Computed values

α-cristobalite SiO2(101) slab bearing 4.9 single silanols (≡Si-OH) per square nanometer of surface, band of the rock of CH3 bonded to Al (the lower in wavenumber of 2 such; 2 modes per cell) at the reacting site after the step Hf-O-H* + AlMe3 → Hf-O-AlMe2* + CH4 (earlier: HfCl4 binds at O-H and loses Cl as HCl, then H2O replaces the grafted group's Cl with OH, releasing HCl (three times)), cell area 1.6 nm²
functional: r2SCAN+rVV10
remark: such values missed their lab check in r2SCAN+rVV10; the product may have lower forms
mean harmonic wavenumber weighted by IR intensity: 607 1/cm
ν̃_harm with H replaced by ²H: 466 1/cm